Computed values

| crystal | case | method | remark | result |
|---|---|---|---|---|
| layer of adsorbed C5H7O2 on a Rh(100) slab | 1.82 nm² cell, acac: acetylacetonate | rev-vdW-DF2 | not checked against measurements | mean formation energy per adsorbate (3.9 per nm², against CH4(g), H2O(g) and H2(g)) 4.57 eV; mean formation energy per adsorbate (4.4 per nm², against CH4(g), H2O(g) and H2(g)) 4.87 eV; mean formation energy per adsorbate (5.0 per nm², against CH4(g), H2O(g) and H2(g)) 5.08 eV |
| OH/Ni₂Al₃(101̄1) adlayer system with Al termination | supercell area of 1.21 nm² | rev-vdW-DF2 | not checked against measurements; the surface itself rearranges | mean formation energy per adsorbate (8.3 per nm², against H2O(g) and H2(g)) -1.67 eV; mean formation energy per adsorbate (12.4 per nm², against H2O(g) and H2(g)) -1.61 eV |
| adlayer of EtCp on Ir(100) | supercell area of 1.19 nm² | r2SCAN+rVV10//rev-vdW-DF2 | not checked against measurements | mean formation energy per adsorbate (0.8 per nm², against CH4(g) and H2(g)) 4.40 eV; mean formation energy per adsorbate (1.7 per nm², against CH4(g) and H2(g)) 4.47 eV; mean formation energy per adsorbate (2.5 per nm², against CH4(g) and H2(g)) 4.65 eV; mean formation energy per adsorbate (3.4 per nm², against CH4(g) and H2(g)) 5.00 eV |
| an adlayer of CuCp on Al/Cu-terminated θ-CuAl2(101) | 1.41 nm² cell | RPBE//rev-vdW-DF2 | not checked against measurements; at best metastable in rev-vdW-DF2 | mean formation energy per adsorbate (2.8 per nm², against Cu(s), CH4(g) and H2(g)) 6.69 eV |
| an adlayer of atomic Cl on Al-terminated NiAl(100) | 1.0 nm² cell | r2SCAN+rVV10//rev-vdW-DF2 | not checked against measurements | mean formation energy per adsorbate (10.0 per nm², against Cl2(g)) -2.77 eV; mean formation energy per adsorbate (12.1 per nm², against Cl2(g)) -2.37 eV |
| NH adlayer on Al-terminated D0_23 ZrAl₃(110) | supercell area of 1.47 nm² | optB88-vdW//rev-vdW-DF2 | not checked against measurements; the surface itself rearranges; at best metastable in rev-vdW-DF2 | mean formation energy per adsorbate (16.3 per nm², against NH3(g) and H2(g)) -0.73 eV |